Computed values

Calculations on an In atom (neighbours O at 2.03, 2.18, 2.22, 2.24, 2.24 and 2.32 Å; nearest metal In at 3.19 Å; 2.56 Å from the defect) at interstitial H (charge +1; as a hydroxyl; nearest metals Zn at 2.5 Å, In at 2.6 Å, In at 2.7 Å, In at 2.9 Å and In at 3.1 Å) in amorphous In-Zn-O with In:Zn = 5:1 with DFT (r2SCAN) (remark: such values missed their lab check, which had only other elements; a learned potential made the glass) yield an indium-115 quadrupolar coupling C_Q of -247 MHz and a η (EFG) of 0.16. With LAK on r2SCAN geometries, we obtain for an In atom (bonded to 5 O; 3.92 Å from the defect) at interstitial H (charge +1; as a hydroxyl; nearest metals In at 2.6 Å, In at 2.6 Å, In at 2.9 Å, In at 3.4 Å and In at 3.5 Å) in amorphous In-Zn-O with In:Zn = 2:1 (remark: such values missed their lab check, which had only other elements; a learned potential made the glass) an indium-115 quadrupolar coupling C_Q of 244 MHz. With LAK on r2SCAN geometries, we obtain for an In atom (bonded to 6 O at 2.10 to 2.33 Å) in amorphous In-Ga-Zn oxide (In:Ga:Zn = 10:1:1) (defect-free, quenched sample 6) (remark: such values missed their lab check, which had only other elements; a learned potential made the glass) an indium-115 quadrupolar coupling C_Q of -228 MHz. Calculations on an In atom (bonded to 6 O; 3.38 Å from the defect) at an O vacancy holding one H (charge +1; as H on metal; the missing O was bonded to 2 In and 1 Ga; nearest metals Ga at 1.9 Å, In at 2.1 Å, In at 2.2 Å, In at 3.4 Å and In at 3.6 Å) in amorphous In-Ga oxide (In:Ga = 2:1) with HSE06 on r2SCAN geometries (remark: such values missed their lab check, which had only other elements; a learned potential made the glass; the sign means little, as η is near 1) yield an indium-115 quadrupolar coupling C_Q of 321 MHz.